| Compound | Symmetry | Case | Theory | Remark | Result | measured |
|---|---|---|---|---|---|---|
| W3Mn | No. 65 | - | SevenNet-l3i5 (machine-learned potential) | doubtful: it relaxed to a cell whose proportions differ from the given one's by over 8% | shear modulus (Hill average) 78.65 GPa; Young's modulus (Hill average) 217.7 GPa; Poisson's ratio (Hill average) 0.384; longitudinal speed of sound in a polycrystal 4.973 km/s; transverse speed of sound in a polycrystal 2.156 km/s; elastic Debye temperature 294.8 K | - |
| LaNiSi2 | No. 166 | - | HISS | - | lowest optical phonon at the zone centre (negative if imaginary) 142.1 cm⁻¹ | - |
| Ta2TiW3 | No. 65 | - | r²SCAN+D3(BJ)-ATM | - | formation energy 0.0 eV/atom | - |
| cubic titanium disulfide | No. 227 | - | vdW-DF2 | without LO-TO splitting | highest zone-center phonon 351 cm-1 | - |
| In3GaSb4 | Amm2 | - | PET-MAD-S 1.6+D3(BJ) (machine-learned potential) | - | shear modulus (Hill average) 21.76 GPa; Young's modulus (Hill average) 56.21 GPa; Poisson's ratio (Hill average) 0.291; Vickers hardness (empirical estimate) 3.286 GPa; longitudinal speed of sound in a polycrystal 3.607 km/s; transverse speed of sound in a polycrystal 1.957 km/s | - |
| LiScSe2 | No. 164 | keeping the LiScS2 lattice | r²SCAN0 | - | calculated smallest direct gap 3.618 eV | - |
| BaCu2P2 | No. 139 | - | DFT-PBEsol | - | elastic constant C33 81.60 GPa; elastic constant C44 53.10 GPa; Poisson's ratio (Hill average) 0.269; longitudinal speed of sound in a polycrystal 4.688 km/s; transverse speed of sound in a polycrystal 2.637 km/s; elastic Debye temperature 330.9 K | - |
| tin telluride | No. 62 | biaxially strained by -3% in the (100) plane | DFT-HSE06 | - | density of states within about 0.2 eV of the Fermi level 0.044 states/eV per atom | - |
| MgBiO3 | R-3 | +1% biaxial strain in the (10-10) plane | BEEF-vdW | - | energy relative to the unstrained cell 1.616 meV/atom; mean in-plane stress, positive in tension 2.056 GPa | - |
| PtGaAl2 | Cmcm | - | DFT-PBEsol | - | bulk modulus 121 GPa | - |
| ordered ZnS0.8Se0.2 | No. 82 | - | DSH | - | calculated band gap 3.8 eV | - |
| CaAg2In | No. 225 | - | DFT-r2SCAN | - | calculated band gap 0.0 eV | - |
| Au2Sb | Fm-3m | - | BEEF-vdW | - | calculated band gap 0.0 eV | - |
| Ba2Li | No. 140 | - | OFR2 | doubtful: it includes the strain energy of another functional's geometry | formation energy 0.0 eV/atom | - |
| NaGaGeO4 | No. 82 | - | DFT-PBEsol | - | electron effective mass 0.41 m_e | - |
| SnS | Cmc21 | -1.5% biaxial strain in the (001) plane | r²SCANh | - | calculated band gap 1.6 eV | unstrained SnS (Pnma): band gap = 1.08 eV (300 K, optical absorption) |
| BaGeTe2 | No. 166 | - | TASK | - | electron effective mass 0.26 m_e | - |
| V3B4 | No. 71 | - | SevenNet-l3i5 (machine-learned potential) | without LO-TO splitting | highest zone-center phonon 901 cm-1 | - |
| CdIn2SnO6 | No. 146 | ε_[1-100] = -1.5%, uniaxial | DFT-PBEsol | - | calculated smallest direct gap 0.986 eV | - |
| HfSnSi2CGe3 | No. 8 | - | DFT-r2SCAN | - | volume 20 Å³/atom | - |
| LiCu3SSe | No. 156 | - | DFT-r2SCAN | doubtful | mean electronic relative permittivity 7.170; long-wavelength refractive index (mean over directions) 2.678 | - |
| Mg4Sc4ZnNi | No. 65 | - | DFT-PBEsol | - | bulk modulus 56 GPa | - |
| YNiZn4 | No. 187 | - | MACE-MPA-0 (machine-learned potential) | - | elastic constant C44 55.84 GPa; Poisson's ratio (Hill average) 0.261; longitudinal speed of sound in a polycrystal 4.765 km/s; transverse speed of sound in a polycrystal 2.709 km/s; elastic Debye temperature 355.8 K | - |
| Pt2Zn2Ga | No. 164 | - | MS1 | - | volume 16 Å³/atom | - |
| manganese niobate | No. 12 | - | MS2 | - | largest spin moment on one atom 4.426 μB | - |
| ScAu2Ga4 | No. 166 | - | r²SCAN+SOC | - | density of states within about 0.2 eV of the Fermi level 0.270 states/eV per atom | - |
| Ga3Al2N2P3 | No. 160 | - | r²SCAN+D4 | doubtful: it includes the strain energy of another functional's geometry | formation energy -0.5 eV/atom | - |
| W2Nb2Ge3Si5 | No. 99 | - | DFT-r2SCAN | - | formation energy -0.2 eV/atom | - |
| MnVCo6In4 | No. 12 | - | DFT-PBEsol | - | density 9.406 g/cm³; mean distance to the nearest neighbour 2.488 Å; lattice constant a 8.480 Å; lattice constant b 6.033 Å; lattice constant c 6.691 Å; β of the conventional cell 108.6 ° | - |
| Ba2SrCaSe4 | No. 10 | - | DD-r²SCANH | - | calculated smallest direct gap 3.503 eV | - |
| BaCaZnTe3 | Cmcm | +2.25% shear strain between [001] and [100] | DFT-r2SCAN | - | static dielectric constant 14 | - |
| Na2AgScCl6 | No. 148 | - | M06-2X | - | calculated band gap 7.9 eV | - |